DFT results

Within r2SCAN on HSE06 geometries, the (Ti_Zr + F_O) complex in monoclinic zirconia in P21/c (charge 0, spin 1/2, on the O site with 3 Zr at a mean 2.09 Å, about C1 symmetry, nucleus: F with 1 Ti at 2.14 Å and 2 Zr at 2.18 to 2.28 Å, part of the defect, 2.14 Å from the atom with the most spin) (remark: in a test radical the isotropic part was over 25% off the all-electron value) is found to have an isotropic ¹⁹F hyperfine coupling a of 4.78 MHz and an axial ¹⁹F hyperfine coupling b (A∥ = a + 2b) of 10.1 MHz.

An interstitial F atom next to vanadium replacing Si in 4H-silicon carbide (4H polytype, charge -1, spin 1/2, on the hexagonal site of Si, about Cs symmetry, nucleus: F with 2 Si at 1.87 to 1.88 Å and 1 V at 1.89 Å, part of the defect, 1.89 Å from the atom with the most spin) was studied in r2SCAN on HSE06 geometries (remark: in a test radical the isotropic part was over 25% off the all-electron value), where its isotropic ¹⁹F hyperfine coupling a equals 3.03 MHz and its axial ¹⁹F hyperfine coupling b (A∥ = a + 2b) equals 6.97 MHz.

The (Sc_Mg + F_O) complex in magnesium oxide (charge 0, spin 1, about Cs symmetry, nucleus: F with 3 Mg at 1.95 to 1.98 Å and 1 Sc at 2.34 Å, part of the defect, 2.34 Å from the atom with the most spin) was studied in PBEsol on HSE06 geometries (remark: the ground state is unsure; not a gapped ground state in this method; in a test radical the isotropic part was over 25% off the all-electron value), where its isotropic ¹⁹F hyperfine coupling a equals 526 MHz and its axial ¹⁹F hyperfine coupling b (A∥ = a + 2b) equals 26.4 MHz.